First-principles data

## Al5WO9 [P-3]
r²SCAN results
bulk elastic modulus: 263 GPa

## KCl(100)/Cu3AsS4(110) interface
r2SCAN+rVV10 results
work of separation: 0.201 J/m²
shortest nearest-neighbour distance across the interface: 3.19 Å
potential step due to the interface dipole: -0.319 eV

## Y3Ge4(001)/MgO(100) interface
r2SCAN+rVV10 results
remark: this method failed a lab check: work of separation
work of separation: 0.658 J/m²

## 1L-α-In2Se3 (tetrahedral In down) in contact with Al(111)
r2SCAN+rVV10 results
unrelaxed work of adhesion: 0.329 J/m²
vertical distance between the monolayer and the surface: 3.33 Å
WF of the contact: 4.15 eV
vacuum-level shift ΔE_vac upon sheet adsorption: 1.39 eV